Q: What does PET-OMat-S (machine-learned potential) give for Sc3FeSn (Pm-3m)?
A: The average volume per atom is 22.0 Å³/atom.

Q: What does LDA give for C14H24N2NiO15P4 (C2/c) (at 4 GPa)?
A: The net magnetic moment μ is 0.03 μ_B/atom.

Q: What does HSE06 give for O11 Sb4 Ta2 (P1̄)?
A: The calculated lowest direct band-gap energy E_dir is 3.772 eV.

Task: estimate the PET-OMat-S (machine-learned potential) result for NiGeO3 (R32) (R32 order with 88% unlike pairs) (remark: not the ground state).
Answer: transverse elastic wave velocity in the polycrystal 4.057 km/s and θ_D^el 628.1 K

Task: estimate the AM05 result for Fe1 Mn1 Nb1 Sc1 (P4₂/mmc) (+4.5% isotropic strain within the (001) plane).
Answer: density of states within about 0.2 eV of the Fermi energy 0.952 states/eV per atom, spin polarization near the Fermi level -52.36 %, largest local spin magnetic moment μ_spin 0.634 Bohr magnetons, strain energy per atom 55.92 meV/atom and average in-plane stress (tensile positive) 13.40 GPa

Q: What does r2SCAN+rVV10 give for ordered Mo₀.₅W₀.₅Si₂ (P4/nmm) (-1% isotropic strain within the (001) plane)?
A: The calculated bandgap is 0.00 eV.

Task: estimate the r²SCAN result for Au6 Sb1 Ta1 (P4/mmm).
Answer: frequency of the lowest Γ-point optical mode (negative values denote imaginary frequencies) 23.36 cm⁻¹

Q: What does N12 give for C2 Se2 Sn1 Ti3 (P3m1) (at p = 2 GPa)?
A: The density of states within about 0.2 eV of the Fermi energy is 0.398 states/eV per atom.

Task: estimate the r²SCAN result for B3 Nb2 (Cmcm).
Answer: cell parameter a 3.307 Å, unit cell dimension b 19.50 Å, cell length c 3.126 Å, mass density 7.192 g/cm3 and mean NN distance 2.049 Å

Q: What does LDA give for Ag1 Au2 Sn4 (R3̄m) (remark: doubtful: it includes the strain energy of another functional's geometry)?
A: The enthalpy of formation is -0.06 eV atom⁻¹.

Q: What does PBEsol give for Pb8S5SeTe2 (P2/m) (+4.5% uniaxial strain along [001])?
A: The strain energy per atom is 8.383 meV/atom and the axial stress under uniaxial loading (tensile positive) is 2.307 GPa.

Q: What does HSE06 give for B19 TiPd (Pmma) (uniaxial [100] strain of -2.4%)?
A: The density of states within about 0.2 eV of the Fermi energy is 0.717 states/eV per atom, the average band velocity magnitude at E_F is 3.908 10⁵ m/s, the strain energy per atom is 4.950 meV/atom and the axial stress under uniaxial loading (tensile positive) is -4.348 GPa.

Task: estimate the sX-LDA result for aluminium arsenate (Cmcm).
Answer: calculated lowest direct band-gap energy E_dir 4.983 eV

Task: estimate the PBEsol result for Cs1 I6 Tc1 (R3̄m).
Answer: average volume per atom 41.4 Å³/atom

Q: What does HSE03 give for Mn1 Pt1 (P4/mmm) (+3% equibiaxial strain in (100), other strain components zero) (remark: doubtful: the run may have ended in a false, metastable or unconverged electronic or spin state)?
A: The density of states within about 0.4 eV of the Fermi energy is 0.296 states/eV per atom.

Task: estimate the AM05 result for Mo1 Ta4 (I4/m).
Answer: calculated bandgap 0.00 eV

Q: What does MACE-MPA-0 (machine-learned potential) give for Ca4 Ga1 O8 Ta1 (Cmmm)?
A: The average volume per atom is 13.2 Å³/atom.

Q: What does vdW-DF2 give for WMo2SnSe8 (P3m1)?
A: The enthalpy of formation is -0.32 eV atom⁻¹.

Task: estimate the r2SCAN+rVV10 result for Ge3 N1 (Cmmm).
Answer: mass density 2.789 g/cm3, mean NN distance 2.021 Å, cell parameter a 6.989 Å, unit cell dimension b 12.08 Å, cell length c 6.539 Å and mean distance d_avg of the 3 nearest atoms from the Ge site 2.328 Å

Q: What does rev-vdW-DF2 give for Pd2 S6 Sn1 (C2/m)?
A: The enthalpy of formation is -0.40 eV atom⁻¹.

Task: estimate the HSE06+BSE result for 9R-barium metagermanate.
Answer: index of refraction at 589 nm (excitons included) 2.010
In experiments on BaGeO3 (hexagonal), the refractive index is 1.678 (at 589 nm, least principal value).

Q: What does Stillinger-Weber (force field) give for Cd2 S2 Te1 Zn1 (P3m1)?
A: The average volume per atom is 25.7 Å³/atom.

Q: What does optB88-vdW give for Ag2 Mg1 O4 Si1 (I4̄) (at p = 6 GPa) (remark: doubtful)?
A: The hole effective mass m_h* harmonically averaged over directions is 2.424 m₀.

Task: estimate the SevenNet-0 (machine-learned potential) result for Ba1 Cu2 P2 Sn1 (P3̄m1).
Answer: frequency of the lowest Γ-point optical mode (negative values denote imaginary frequencies) 55.85 cm⁻¹